DFT results

Formula	Symmetry	Method	V (MLIP-relaxed) [A^3/atom]	ML-potential formation energy at its own relaxed geometry [eV per atom]	Energy above hull after MLIP-only relaxation [meV per atom]
TlYO	P-3m1, no. 164	a learned potential, which relaxed it where DFT didn't	20.70	-2.183	200
LiZrPdSn	F-43m, no. 216	a learned potential, which relaxed it where DFT didn't	17.06	-0.607	97
LaPt$_{6}$B$_{3}$	P-6m2, no. 187	a learned potential, which relaxed it where DFT didn't	15.63	-0.482	80
La$_{2}$RuH$_{6}$	Fm-3m, no. 225	a learned potential, which relaxed it where DFT didn't	11.51	-0.519	48
BeAlB	P6$_{3}$/mmc, no. 194	a learned potential, which relaxed it where DFT didn't	9.57	0.180	286
Nb$_{6}$Ge$_{2}$B	P-62m, no. 189	a learned potential, which relaxed it where DFT didn't	15.83	-0.472	82
NaAgAl	Cmcm, no. 63	a learned potential, which relaxed it where DFT didn't	21.75	-0.013	33
La$_{2}$ScSb$_{3}$Te$_{2}$	I4/mmm, no. 139	a learned potential, which relaxed it where DFT didn't	29.46	-1.313	58
Ca$_{3}$Lu$_{5}$As$_{4}$	R-3m, no. 166	a learned potential, which relaxed it where DFT didn't	28.85	-1.056	68
Lu2RuPd	Fm-3m	a learned potential, which relaxed it where DFT didn't	18.74	-0.749	36
Y$_{2}$Ru$_{2}$Al	P4/mbm, no. 127	a learned potential, which relaxed it where DFT didn't	19.68	-0.433	59
Ca$_{2}$Y$_{5}$As$_{5}$	R3m, no. 160	a learned potential, which relaxed it where DFT didn't	27.75	-1.414	66
LiPbSb	F-43m, no. 216	the learned potential PET-MAD, at its own relaxed structure and not DFT's	25.78	-0.303	76
RbRh$_{4}$P$_{3}$	P4/mmm, no. 123	a learned potential, which relaxed it where DFT didn't	17.67	-0.683	60
Li$_{5}$Ga$_{2}$Al$_{4}$H$_{4}$	R-3m, no. 166	a learned potential, which relaxed it where DFT didn't	12.04	-0.257	47
Tl$_{2}$Te$_{3}$	C2/m, no. 12	a learned potential, which relaxed it where DFT didn't	33.40	-0.110	71
TaRu	Pm-3m, no. 221	a learned potential, which relaxed it where DFT didn't	15.63	-0.307	90
Sr$_{3}$Cu$_{2}$Te	P3m1, no. 156	a learned potential, which relaxed it where DFT didn't	32.88	-0.621	87
Bi4IrLa2Ni2	P4mm	the learned potential PET-OMATPES, at its own relaxed structure and not DFT's	24.41	-0.483	123
Li6CaMg2Cu	R-3m	a learned potential, which relaxed it where DFT didn't	21.13	0.007	53
MoN$_{2}$H	P3m1, no. 156	a learned potential, which relaxed it where DFT didn't	9.73	-0.119	237
NaAuAl	Cmcm	a learned potential, which relaxed it where DFT didn't	20.87	-0.264	48
KC$_{2}$N$_{2}$	Immm, no. 71	a learned potential, which relaxed it where DFT didn't	14.11	-0.182	87
Cs$_{3}$Rh$_{3}$Cd$_{8}$I$_{2}$	P4/mmm, no. 123	a learned potential, which relaxed it where DFT didn't	30.73	-0.479	108